PbVO3 (P21/m, No. 11) by GGA-PBEsol → Hill-averaged shear modulus GH 33.92 GPa, E_Hill 82.68 GPa, maximum atom-resolved spin moment 0.750 μ_B, VRH Poisson's ratio 0.219, longitudinal sound velocity vl (polycrystalline) 3.687 km/s, polycrystalline transverse sound velocity 2.212 km/s